Calculations on an O atom (bonded to 3 Zr at 1.99 to 2.24 Å; 2.4 Å from the defect's centre; 0.7 Å into the amorphous ZrO2 from the interface) at an O vacancy (charge -1; spin moment 1 μB; 1.9 Å into the amorphous ZrO2 from the interface) in a stack of ZrO₂ on Al₂O₃ (both amorphous) with PBEsol ΔSCF on HSE06 geometries (remark: atoms' shifts narrowly missed their lab check; one small model of the interface; the mean of any spin-split line) yield an O 1s CLS vs. the same atom with the defect absent of -0.09 eV. Calculations on an O atom (neighbours Ga at 1.84 Å (which has 4 O), Ga at 1.88 Å (5 O), In at 2.18 Å (5 O)) in a-In–Ga–Zn–O with cation ratio In:Ga:Zn = 1:2:1 (pristine, quenched model 5) with LAK ΔSCF on r2SCAN geometries (remark: not checked against measurements; a learned potential made the glass) yield an O 1s core-level shift (CLS) from the mean O binding energy in the pristine film of 0.09 eV.